Computed values

a collision-limit estimate on PBE0-D3(BJ) with Lindemann falloff predicts that the gas-phase reaction Al(CH3CH(CH2)CH3)2(Me-amd) → Al(CH3CH(CH2)CH3)(Me-amd)(CH2) + CH3CHCH3 (Me-amd: N,N'-dimethylacetamidinate) (remark: not checked against measurements) has a log10 of an upper bound on the rate constant in s⁻¹ (300 °C, in 100 Pa of N2) of -8.3.
a collision-limit estimate on CCSD(T)//PBE0-D3(BJ) with Lindemann falloff predicts that the gas-phase reaction RhH(PF3)4 → RhH(PF3)3 + PF3 (remark: not checked against measurements) has a log10 of an upper bound on the rate constant in s⁻¹ (300 °C, in 100 Pa of N2) of 6.6.
a collision-limit estimate on ωB97M-V//PBE0-D3(BJ) with Lindemann falloff gives the gas-phase reaction Al(dmap)(CH3)2 → Al(CH3NCH2CH(CH3)O)(CH3)2 + CH3 (dmap: 1-dimethylamino-2-propoxide) (remark: not checked against measurements) a log10 of an upper bound on the rate constant in s⁻¹ (300 °C, in 100 Pa of N2) of -10.3.
a collision-limit estimate on CCSD(T)//PBE0-D3(BJ) with Lindemann falloff gives the gas-phase reaction WCl5 → WCl4 + Cl (remark: not checked against measurements; spin-orbit coupling is treated only roughly) a log10 of an upper bound on the rate constant in s⁻¹ (300 °C, in 100 Pa of N2) of -6.9.
a collision-limit estimate on ωB97M(2)//PBE0-D3(BJ) with Lindemann falloff predicts that the gas-phase reaction CH2CHNH2 → CH2CHNH + H (remark: not checked against measurements) has a log10 of an upper bound on the rate constant in s⁻¹ (300 °C, in 100 Pa of N2) of -17.7.
a collision-limit estimate on PBE0-D3(BJ) with Lindemann falloff predicts that the gas-phase reaction SiClF3 → SiF3 + Cl (remark: not checked against measurements) has a log10 of an upper bound on the rate constant in s⁻¹ (300 °C, in 100 Pa of N2) of -27.2.
a collision-limit estimate on PBE0-D3(BJ) with Lindemann falloff gives the gas-phase reaction Al(CH3)I2 → Al(CH3)I + I (remark: not checked against measurements) a log10 of an upper bound on the rate constant in s⁻¹ (300 °C, in 100 Pa of N2) of -13.4.
a collision-limit estimate on PBE0-D3(BJ) with Lindemann falloff predicts that the gas-phase reaction Al(EtCp)I2 → Al(cyclo[C(CH2)CHCHCHCH])I2 + CH3 (remark: not checked against measurements) has a log10 of an upper bound on the rate constant in s⁻¹ (300 °C, in 100 Pa of N2) of -10.5.
a collision-limit estimate on ωB97M(2)//PBE0-D3(BJ) with Lindemann falloff gives the gas-phase reaction [CH3][N]1[SiH]2[N]([CH3])[C]12[CH3] → [CH3][N]1[SiH]2[N][C]12[CH3] + CH3 (remark: not checked against measurements) a log10 of an upper bound on the rate constant in s⁻¹ (300 °C, in 100 Pa of N2) of -7.4.
a collision-limit estimate on r2SCAN-D4//PBE0-D3(BJ) with Lindemann falloff gives the gas-phase reaction dmbd → CH3C(CH2)C(CH2)CH2 + H (dmbd: 2,3-dimethylbutadiene) (remark: not checked against measurements) a log10 of an upper bound on the rate constant in s⁻¹ (300 °C, in 100 Pa of N2) of -14.9.
a collision-limit estimate on ωB97M(2)//PBE0-D3(BJ) with Lindemann falloff gives the gas-phase reaction AlH(CH3)Br → AlHBr + CH3 (remark: not checked against measurements) a log10 of an upper bound on the rate constant in s⁻¹ (300 °C, in 100 Pa of N2) of -14.7.
a collision-limit estimate on ωB97M-V//PBE0-D3(BJ) with Lindemann falloff gives the gas-phase reaction CHCCHCCHCHO → CHCCHCCH + HCO (remark: not checked against measurements) a log10 of an upper bound on the rate constant in s⁻¹ (300 °C, in 100 Pa of N2) of -7.8.